DFT results

[HSE06 on r²SCAN+rVV10 geometries] polar orthorhombic (Pca21) ZrO2 with La on 6.25% of the cation sites and compensating vacancies on 1.56% of the O sites, stress-free, one quasi-random Zr30La2O63 cell, uniform polarization reversal with the polar and spacer layers swapping roles (remark: not checked against measurements): energy barrier for polarization reversal = 34.6 meV per formula unit
[DFT (LDA)] La-doped wurtzite Al0.75Sc0.25N with La on 16.7% of cation sites, biaxially strained (+3%) (0001) film, single Al28Sc12La8N48 SQS, coherent polarization reversal through the layered hexagonal phase (remark: not checked against measurements): energy barrier for polarization reversal = 147.5 meV per formula unit, energy offset of the reversed-polarization state from the starting state, without dopant migration = 3.2 meV per formula unit, spontaneous polarization P_s (half the switched charge along c) = 84.8 μC cm⁻²
[DFT-PBEsol] polar orthorhombic (Pca21) Hf0.5Zr0.5O2 with Sc on 6.25% of the cation sites and compensating vacancies on 1.56% of the O sites, (001) film at -3% biaxial strain, one quasi-random Hf15Zr15Sc2O63 cell, uniform polarization reversal through the tetragonal structure (remark: not checked against measurements): energy barrier for polarization reversal = 44.3 meV per formula unit, energy offset of the reversed-polarization state from the starting state, without dopant migration = 6.5 meV per formula unit, spontaneous polarization P_s (half the switched charge along c) = 59.2 μC cm⁻²
[DFT-r2SCAN] polar o-Hf0.5Zr0.5O2 with 6.25% of the cations replaced by Y and 1.56% of the O sites left vacant as compensation, no applied stress, one quasirandom Hf15Zr15Y2O63 supercell, single-domain homogeneous reversal, Pbcm-mediated, O crossing from one side of the cation planes to the other (remark: not checked against measurements): energy barrier for polarization reversal = 158.2 meV per formula unit, energy offset of the reversed-polarization state from the starting state, without dopant migration = 3.7 meV per formula unit, spontaneous polarization P_s (half the switched charge along c) = 67.7 μC cm⁻²
[r²SCAN+rVV10] La-doped wurtzite Al0.67Sc0.33N with La on 4.17% of cation sites, zero stress, single Al30Sc16La2N48 SQS, lowest-energy unconstrained switching path found, 48 f.u. reversed (remark: not checked against measurements): energy barrier for polarization reversal = 62.7 meV per formula unit
[DFT-PBEsol] polar o-ZrO2 with 3.12% of the cations replaced by Ca and 1.56% of the O sites left vacant as compensation, (111) film under +1% biaxial strain, one quasirandom Zr31CaO63 supercell, lowest of the unconstrained polarization-reversal paths found, 32 f.u. reversed (remark: not checked against measurements): energy barrier for polarization reversal = 21.2 meV per formula unit
[DFT-PBEsol] Gd/Nb co-substituted Pca2₁ HfO2 (Gd on 12.5% of cation sites, Nb on 12.5% of cation sites), no applied stress, Hf24Gd4Nb4O64 quasirandom supercell (one configuration), homogeneous reversal via polar-spacer layer interchange (remark: not checked against measurements): energy barrier for polarization reversal = 41.9 meV per formula unit, energy offset of the reversed-polarization state from the starting state, without dopant migration = -7.5 meV per formula unit, spontaneous polarization P_s (half the switched charge along c) = 52.9 μC cm⁻²
[r²SCAN+rVV10] Yb-doped wurtzite AlN with Yb on 16.7% of cation sites, zero stress, single Al40Yb8N48 SQS, lowest-energy unconstrained switching path found, 48 f.u. reversed (remark: not checked against measurements): energy barrier for polarization reversal = 74.6 meV per formula unit
[DFT-r2SCAN] (Mg, Hf)-codoped w-GaN with Mg on 16.7% and Hf on 16.7% of cation sites, zero stress, single Ga32Mg8Hf8N48 SQS, lowest-energy unconstrained switching path found, 48 f.u. reversed (remark: not checked against measurements): energy barrier for polarization reversal = 84.0 meV per formula unit
[r²SCAN+rVV10] polar orthorhombic (Pca21) HfO2 with La on 3.12% of the cation sites and Nb on 3.12% of the cation sites, stress-free, one quasi-random Hf30LaNbO64 cell, uniform polarization reversal with the polar and spacer layers swapping roles (remark: not checked against measurements; another path to the same state is lower): energy barrier for polarization reversal = 79.6 meV per formula unit
[DFT (LDA)] wurtzite GaN with B on 8.33% of the cation sites, (0001) film at -1% biaxial strain, one quasi-random Ga44B4N48 cell, uniform polarization reversal through the layered hexagonal structure (remark: not checked against measurements): energy barrier for polarization reversal = 536.5 meV per formula unit, energy offset of the reversed-polarization state from the starting state, without dopant migration = -0.1 meV per formula unit
[DFT-PBEsol] polar orthorhombic (Pca21) HfO2 with Sr on 3.12% of the cation sites and compensating vacancies on 1.56% of the O sites, (001) film at -1% biaxial strain, one quasi-random Hf31SrO63 cell, uniform polarization reversal with the polar and spacer layers swapping roles (remark: not checked against measurements): energy barrier for polarization reversal = 77.7 meV per formula unit, energy offset of the reversed-polarization state from the starting state, without dopant migration = 24.2 meV per formula unit, spontaneous polarization P_s (half the switched charge along c) = 52.8 μC cm⁻²
[HSE06 on r²SCAN+rVV10 geometries] substoichiometric polar Pca2_1 HfO2 with uncompensated oxygen vacancies occupying 1.56% of the O sublattice, (001) film at +2% biaxial strain, Hf32O63 cell, lowest unconstrained path found for polarization reversal in 32 formula units (remark: not checked against measurements; the path passes a structure below both polar states; the saddle is unconfirmed; its saddle is one of uniform reversal; a path that begins at a vacancy wasn't tried): energy barrier for polarization reversal = 22.3 meV per formula unit
[DFT (LDA)] polar orthorhombic (Pca2_1) HfO2, La on 12.5% of cation sites, Ti on 6.25% of cation sites, compensating O vacancies on 3.12% of O sites, no applied stress, Hf26La4Ti2O62 quasirandom supercell (one configuration), homogeneous reversal via polar-spacer layer interchange (remark: not checked against measurements; the polar phase is strongly distorted; probably an upper bound): energy barrier for polarization reversal = 21.6 meV per formula unit
[r²SCAN+rVV10] Mg-doped wurtzite ZnO with Mg on 33.3% of cation sites, (0001) film under 0% biaxial strain, one quasirandom Zn32Mg16O48 supercell, lowest of the unconstrained polarization-reversal paths found, 48 f.u. reversed (remark: not checked against measurements): energy barrier for polarization reversal = 60.5 meV per formula unit
[r²SCAN+rVV10] In-doped wurtzite AlN with In on 33.3% of cation sites, biaxially strained (+1%) (0001) film, single Al32In16N48 SQS, coherent polarization reversal through the layered hexagonal phase (remark: not checked against measurements): energy barrier for polarization reversal = 457.1 meV per formula unit, energy offset of the reversed-polarization state from the starting state, without dopant migration = -0.2 meV per formula unit, spontaneous polarization P_s (half the switched charge along c) = 121.2 μC cm⁻²